amorphous In-Ga-Zn-O (In:Ga:Zn = 1:3:6), In atom (bonded to 6 O at 2.08 to 2.31 Å), non-defective cell, melt-quench realization 2 by r2SCAN with semicore states (remark: such values missed their lab check, which had only other elements; a learned potential made the glass) => quadrupole coupling C_Q of ¹¹⁵In 193 MHz
amorphous-phase In₂O₃, In atom (bonded to 5 O at 2.07 to 2.32 Å) (the higher in coupling of 2 such), non-defective cell, melt-quench realization 2 by r2SCAN with semicore states (remark: such values missed their lab check, which had only other elements; a learned potential made the glass; the sign means little, as η is near 1) => quadrupole coupling C_Q of ¹¹⁵In 216 MHz
amorphous In-Ga-Zn-O (In:Ga:Zn = 3:2:1), In atom (bonded to 5 O at 2.06 to 2.30 Å), non-defective cell, melt-quench realization 1 by HSE06 on r2SCAN geometries (remark: such values missed their lab check, which had only other elements; a learned potential made the glass) => quadrupole coupling C_Q of ¹¹⁵In -162 MHz
amorphous In-Ga-Zn-O (In:Ga:Zn = 10:1:1), In atom (bonded to 6 O at 2.11 to 2.28 Å), non-defective cell, melt-quench realization 3 by LAK on r2SCAN geometries (remark: such values missed their lab check, which had only other elements; a learned potential made the glass) => quadrupole coupling C_Q of ¹¹⁵In 69 MHz
amorphous In-Ga-Zn oxide (In:Ga:Zn = 1:1:2), In atom (bonded to 6 O; 3.52 Å from the defect) at an O vacancy holding one H (charge -1; as H on metal; the missing O was bonded to 2 Ga and 1 Zn; nearest metals Ga at 1.6 Å, Zn at 2.0 Å, In at 3.0 Å, Zn at 3.2 Å and Zn at 3.4 Å) by LAK on r2SCAN geometries (remark: such values missed their lab check, which had only other elements; a learned potential made the glass; it may ionize in a larger cell; metals trap two of the electrons, and in HSE06 such forms are almost never as stable as charge +1; includes a lasting rearrangement of the glass) => quadrupole coupling C_Q of ¹¹⁵In 190 MHz
amorphous In-Ga mixed oxide with a molar In-to-Ga ratio of 1:1, In atom (bonded to 5 O at 2.06 to 2.29 Å), non-defective cell, melt-quench realization 4 by LAK on r2SCAN geometries (remark: such values missed their lab check, which had only other elements; a learned potential made the glass) => quadrupole coupling C_Q of ¹¹⁵In -242 MHz
amorphous In-Ga mixed oxide with a molar In-to-Ga ratio of 3:1, In atom (bonded to 6 O; 3.73 Å from the defect) at an O vacancy (charge 0; the missing O was bonded to 3 In; nearest metals In at 1.7 Å, In at 2.0 Å, In at 2.1 Å, In at 3.7 Å and In at 3.7 Å) by LAK on r2SCAN geometries (remark: such values missed their lab check, which had only other elements; a learned potential made the glass; the structure isn't a minimum in HSE06; it may ionize in a larger cell) => quadrupole coupling C_Q of ¹¹⁵In -236 MHz
amorphous In-Ga-Zn-O (In:Ga:Zn = 4:1:1), In atom (bonded to 5 O; 2.60 Å from the defect) at interstitial H (charge +1; as a hydroxyl; nearest metals In at 2.6 Å, In at 2.6 Å, In at 2.7 Å, In at 3.2 Å and In at 3.5 Å) by LAK on r2SCAN geometries (remark: such values missed their lab check, which had only other elements; a learned potential made the glass; the structure isn't a minimum in HSE06) => quadrupole coupling C_Q of ¹¹⁵In -251 MHz
low-density a-InGaZnO₄ (ρ = 5.24 g/cm³), In atom (bonded to 5 O; to 6 O without the defect; 2.66 Å from the defect) at an O vacancy (charge +2; the missing O was bonded to 2 In and 2 Zn; nearest metals In at 2.4 Å, Zn at 2.4 Å, Zn at 2.5 Å, In at 2.7 Å and Ga at 3.4 Å) by DFT (r2SCAN) (remark: such values missed their lab check, which had only other elements; a learned potential made the glass) => quadrupole coupling C_Q of ¹¹⁵In 289 MHz, field-gradient asymmetry η 0.48
amorphous In-Ga-Zn-O (In:Ga:Zn = 1:2:1), In atom (bonded to 4 O and 1 H; to 6 O without the defect; 1.81 Å from the defect) at an O vacancy holding one H (charge -1; as H on metal; the missing O was bonded to 1 In, 1 Ga and 1 Zn; nearest metals In at 2.0 Å, Zn at 2.1 Å, Ga at 2.6 Å, Ga at 3.2 Å and Zn at 3.5 Å) by LAK on r2SCAN geometries (remark: such values missed their lab check, which had only other elements; a learned potential made the glass; metals trap two of the electrons, and in HSE06 such forms are almost never as stable as charge +1; includes a lasting rearrangement of the glass) => quadrupole coupling C_Q of ¹¹⁵In 212 MHz
amorphous In-Zn mixed oxide with a molar In-to-Zn ratio of 2:1, In atom (bonded to 6 O; 2.68 Å from the defect) at interstitial H (charge +1; as a hydroxyl; nearest metals Zn at 2.4 Å, In at 2.7 Å, In at 2.7 Å, Zn at 2.8 Å and In at 2.9 Å) by HSE06 on r2SCAN geometries (remark: such values missed their lab check, which had only other elements; a learned potential made the glass; includes a lasting rearrangement of the glass) => quadrupole coupling C_Q of ¹¹⁵In 149 MHz
amorphous In-Zn mixed oxide with a molar In-to-Zn ratio of 1:1, In atom (bonded to 5 O; 2.13 Å from the defect) at an O vacancy (charge +2; the missing O was bonded to 3 In and 1 Zn; nearest metals In at 2.1 Å, Zn at 2.5 Å, In at 2.6 Å, In at 2.6 Å and In at 3.5 Å) by LAK on r2SCAN geometries (remark: such values missed their lab check, which had only other elements; a learned potential made the glass; includes a lasting rearrangement of the glass) => quadrupole coupling C_Q of ¹¹⁵In 151 MHz
amorphous In-Zn mixed oxide with a molar In-to-Zn ratio of 5:1, In atom (bonded to 5 O; 3.69 Å from the defect) at an O vacancy (charge 0; the missing O was bonded to 3 In and 1 Zn; nearest metals In at 1.8 Å, Zn at 2.4 Å, In at 2.6 Å, In at 2.7 Å and In at 3.0 Å) by HSE06 on r2SCAN geometries (remark: such values missed their lab check, which had only other elements; a learned potential made the glass; it may ionize in a larger cell) => quadrupole coupling C_Q of ¹¹⁵In 157 MHz
amorphous In-Ga-Zn-O (In:Ga:Zn = 5:1:3), In atom (with a share of the trapped electrons; neighbours O at 2.14, 2.18 and 2.20 Å; nearest metal In at 2.84 Å; 4.04 Å from the defect) at interstitial H (charge -1; as a hydroxyl; nearest metals Zn at 2.5 Å, Zn at 2.6 Å, Zn at 2.6 Å, In at 2.9 Å and In at 2.9 Å) by DFT (r2SCAN) (remark: such values missed their lab check, which had only other elements; a learned potential made the glass; metals trap two of the electrons, and in HSE06 such forms are almost never as stable as charge +1; includes a lasting rearrangement of the glass) => quadrupole coupling C_Q of ¹¹⁵In 319 MHz, field-gradient asymmetry η 0.54
amorphous In-Ga-Zn-O (In:Ga:Zn = 5:1:6), In atom (bonded to 5 O; 3.74 Å from the defect) at an O vacancy (charge +2; the missing O was bonded to 1 In and 3 Zn; nearest metals Zn at 2.0 Å, In at 2.3 Å, Zn at 2.4 Å, Zn at 2.5 Å and In at 3.6 Å) by DFT (r2SCAN) (remark: such values missed their lab check, which had only other elements; a learned potential made the glass) => quadrupole coupling C_Q of ¹¹⁵In 103 MHz, field-gradient asymmetry η 0.66
amorphous In-Ga-Zn-O (In:Ga:Zn = 4:2:3), In atom (bonded to 6 O; 2.90 Å from the defect) at an O vacancy holding two H (charge +2; as one H on metal and a hydroxyl; the missing O was bonded to 2 In and 2 Ga; nearest metals Ga at 1.8 Å, Ga at 2.2 Å, In at 2.4 Å, In at 2.5 Å and Zn at 3.5 Å) by DFT (r2SCAN) (remark: such values missed their lab check, which had only other elements; a learned potential made the glass; the sign means little, as η is near 1) => quadrupole coupling C_Q of ¹¹⁵In -182 MHz, field-gradient asymmetry η 0.96
amorphous In-Ga-Zn-O (In:Ga:Zn = 2:3:1), In atom (bonded to 5 O and 1 H; to 6 O without the defect; 1.85 Å from the defect) at an O vacancy holding two H (charge 0; as two H on metals; the missing O was bonded to 1 In and 2 Ga; nearest metals Ga at 1.8 Å, In at 2.1 Å, Ga at 2.5 Å, Zn at 3.3 Å and Ga at 3.4 Å) by HSE06 on r2SCAN geometries (remark: such values missed their lab check, which had only other elements; a learned potential made the glass) => quadrupole coupling C_Q of ¹¹⁵In 201 MHz
amorphous In-Ga-Zn-O (In:Ga:Zn = 2:1:1), In atom (bonded to 6 O at 2.13 to 2.21 Å), non-defective cell, melt-quench realization 5 by DFT (r2SCAN) (remark: such values missed their lab check, which had only other elements; a learned potential made the glass) => quadrupole coupling C_Q of ¹¹⁵In -85 MHz, field-gradient asymmetry η 0.42
amorphous In-Ga mixed oxide with a molar In-to-Ga ratio of 2:1, In atom (bonded to 5 O; 2.64 Å from the defect) at interstitial H (charge -1; as a hydroxyl; nearest metals In at 2.5 Å, Ga at 2.5 Å, In at 2.6 Å, In at 2.6 Å and In at 2.9 Å) by HSE06 on r2SCAN geometries (remark: such values missed their lab check, which had only other elements; a learned potential made the glass; it may ionize in a larger cell; metals trap two of the electrons, and in HSE06 such forms are almost never as stable as charge +1; includes a lasting rearrangement of the glass) => quadrupole coupling C_Q of ¹¹⁵In -122 MHz
amorphous In-Zn mixed oxide with a molar In-to-Zn ratio of 1:2, In atom (bonded to 6 O; 2.98 Å from the defect) at interstitial H (charge -1; as a hydroxyl; nearest metals Zn at 2.4 Å, In at 2.4 Å, In at 2.8 Å, Zn at 3.0 Å and In at 3.0 Å) by LAK on r2SCAN geometries (remark: such values missed their lab check, which had only other elements; a learned potential made the glass; it may ionize in a larger cell; metals trap two of the electrons, and in HSE06 such forms are almost never as stable as charge +1) => quadrupole coupling C_Q of ¹¹⁵In 271 MHz